First-principles data

CuGaSSe (Cc), chlorine-for-sulfur substitution, +0.75% (001) epitaxial strain ({001} in tetragonal indexing), dopant fraction 1/8
functional: vdW-DF-C09
remark: doubtful: it includes the strain energy of another functional's geometry
substitution energy: 1.2 eV

GeSb₂STe₃ (R3m), cadmium-for-antimony substitution (next to 6 Te), 1/8 substitution
functional: rev-vdW-DF2
lattice parameter a: 4.166 Å
c: 39.92 Å
average distance from the dopant site to its 6 nearest neighbors: 3.050 Å
per-atom volume change ΔV/V0: -0.951 %